We ran v2-sregTM on a (001) film of LaPdIn2 (about 11 Å thick, with Sn for the outermost In) and found that its work function φ is 4.3 eV.
We ran MACE-MPA-0+D3(BJ) (machine-learned potential) on Cu on the Ti site (Cu_{Ti}) in cubic perovskite strontium titanate (1 in 7) and found that its substitution energy E_sub is 9.5 eV.